DFT results

Compound & Symmetry & System & Functional & Remark & Result \\
\hline
Ba3Au4Cu2 intermetallic & C2/m & - & GGA-PBEsol & - & bulk modulus B 53 GPa \\
CoAl5 intermetallic & P-3m1 & (10-10) facet, 9.7 Å film & DFT-LDA & doubtful: it includes the strain energy of another functional's geometry & surface formation energy 1.29 J/m2 \\
Au6InSb (gold indium antimonide) & P-6m2 & - & MACE-MPA-0 (machine-learned potential) & - & G_VRH 6.18 GPa; E_VRH 18.16 GPa; single-crystal elastic constant C11 113.1 GPa; single-crystal elastic constant C12 97.19 GPa; single-crystal elastic constant C13 98.24 GPa; single-crystal elastic constant C33 97.82 GPa \\
BaNi2Ge (barium nickel germanide) & R-3m & (11-20) facet, 8.2 Å film & HSE06 hybrid DFT & - & work function φ 2.84 eV \\